DFT results

ordered In₀.₈Ga₀.₂As₀.₆Sb₀.₄ in R3m, no. 160, (112̄0) surface plane, thickness t = 8.7 Å by r2SCAN meta-GGA -> surface energy per unit area 0.4 J/m²
Cs2SnCl4Br2 in I4/mmm, (100) surface, 11.3 Å film by r2SCAN meta-GGA -> surface energy per unit area 0.1 J/m²
Ca5 Pb3 Zn1 in P6₃/mcm, no. 193, (112̄0) surface plane, thickness t = 9.4 Å by PET-OMAD-S (machine-learned potential) -> surface energy per unit area 0.7 J/m²
Cu1 Ge4 Zr2 in Cmcm, no. 63, (001) surface plane, thickness t = 7.5 Å by DFT (PBEsol) -> surface energy per unit area 1.7 J/m²
C3 Mo1 Ti3 in Cmcm, no. 63, (001) surface plane, thickness t = 6.4 Å by PET-OMAD-S (machine-learned potential) -> surface energy per unit area 2.1 J/m²
Ag1 S2 Y1 in P3m1, no. 156, (112̄0) surface plane, thickness t = 10.0 Å by r2SCAN+D3(BJ)-ATM -> surface energy per unit area 0.8 J/m²
VHfTaC3 in I4mm, (110) surface, 4.4 Å film by r2SCAN+D3(BJ) -> surface energy per unit area 2.0 J/m²
As1 B1 Si2 in I4̄2d, no. 122, (110) surface plane, thickness t = 3.6 Å by LAK (remark: doubtful: it includes the strain energy of another functional's geometry) -> surface energy per unit area 1.2 J/m²
In2 Sn1 in C2/m, no. 12, (001) surface plane, thickness t = 19.5 Å by DFT (PBEsol) -> surface energy per unit area 0.5 J/m²
Co2 In1 Nb2 in P4/mbm, no. 127, (100) surface plane, thickness t = 10.5 Å by r2SCAN+rVV10 -> surface energy per unit area 2.6 J/m²
Ag1 Pd1 Sn2 in P3̄m1, no. 164, (112̄0) surface plane, thickness t = 10.4 Å by mBEEF (remark: doubtful: it includes the strain energy of another functional's geometry) -> surface energy per unit area 0.8 J/m²
TiTa in Cmmm, (010) surface, 8.0 Å film by PET-OMat-S (machine-learned potential) -> surface energy per unit area 1.4 J/m²
Al1 Pd2 Sr1 in Pmmn, no. 59, (010) surface plane, thickness t = 13.7 Å by DFT-LDA (remark: doubtful: it includes the strain energy of another functional's geometry) -> surface energy per unit area 1.3 J/m²
Co1 Pt3 in R3̄m, no. 166, (112̄0) surface plane, thickness t = 6.8 Å by MEAM (force field) -> surface energy per unit area 2.2 J/m²
Ag2 Cu1 Mg1 in Fm3̄m, no. 225, (110) surface plane, thickness t = 4.4 Å by HSE12s (remark: doubtful: it includes the strain energy of another functional's geometry) -> surface energy per unit area 0.9 J/m²
InAl4PSb4 in I-4, (100) surface, 14.4 Å film by DFT (PBEsol) -> surface energy per unit area 0.9 J/m²